DFT results

Calculations on CoO6Sc2Ti (R3) (temp. 300 K) with r²SCAN+U yield a phonon frequency below which 50% of the heat is carried for a grain size of 100 nm of 100 cm-1 and a phonon frequency below which 90% of the heat is carried for a grain size of 100 nm of 225 cm-1. Calculations on FeGaIrO6 (P-31c) (temp. 600 K) with r²SCAN+U yield a phonon frequency below which 50% of the heat is carried for a grain size of 100 nm of 79 cm-1 and a phonon frequency below which 90% of the heat is carried for a grain size of 100 nm of 254 cm-1. Calculations on Ba3Cu2O10PtY2 (C2/m) (temp. 600 K) with r2SCAN yield a phonon frequency below which 50% of the heat is carried for a grain size of 100 nm of 63 cm-1 and a phonon frequency below which 90% of the heat is carried for a grain size of 100 nm of 315 cm-1. Calculations on BaGa4O7 (Pmn21) (temp. 600 K) with r2SCAN yield a phonon frequency below which 50% of the heat is carried for a grain size of 100 nm of 69 cm-1 and a phonon frequency below which 90% of the heat is carried for a grain size of 100 nm of 366 cm-1. Calculations on CaS3Sn (R-3) (temp. 300 K) with r2SCAN yield a phonon frequency below which 50% of the heat is carried for a grain size of 100 nm of 57 cm-1 and a phonon frequency below which 90% of the heat is carried for a grain size of 100 nm of 155 cm-1. Calculations on AlSiTe3 (P-31m) (at 600 K) with r²SCAN+rVV10 yield a phonon frequency below which 50% of the heat is carried for a grain size of 100 nm of 52 cm-1 and a phonon frequency below which 90% of the heat is carried for a grain size of 100 nm of 86 cm-1. With r²SCAN+rVV10, we obtain for Al2PSb (I-42d) (temp. 600 K) a phonon frequency below which 50% of the heat is carried for a grain size of 100 nm of 67 cm-1 and a phonon frequency below which 90% of the heat is carried for a grain size of 100 nm of 174 cm-1. With r2SCAN, we obtain for Ca3F3N (Pm-3m) (temp. 300 K) a phonon frequency below which 50% of the heat is carried for a grain size of 100 nm of 150 cm-1 and a phonon frequency below which 90% of the heat is carried for a grain size of 100 nm of 252 cm-1. Calculations on BaTeS3 (Pnma) (at 300 K) with r²SCAN+rVV10 yield a phonon frequency below which 50% of the heat is carried for a grain size of 100 nm of 39 cm-1 and a phonon frequency below which 90% of the heat is carried for a grain size of 100 nm of 214 cm-1. Calculations on CrPS2Se2 (C2/m) (temp. 300 K) with r²SCAN+rVV10 yield a phonon frequency below which 50% of the heat is carried for a grain size of 100 nm of 52 cm-1 and a phonon frequency below which 90% of the heat is carried for a grain size of 100 nm of 124 cm-1. With r2SCAN, we obtain for NiAs-type titanium monosulfide (temp. 600 K) a phonon frequency below which 50% of the heat is carried for a grain size of 100 nm of 136 cm-1 and a phonon frequency below which 90% of the heat is carried for a grain size of 100 nm of 230 cm-1. Calculations on DyFMoO4 (P21/c) (temp. 300 K) with r2SCAN yield a phonon frequency below which 50% of the heat is carried for a grain size of 100 nm of 55 cm-1 and a phonon frequency below which 90% of the heat is carried for a grain size of 100 nm of 350 cm-1.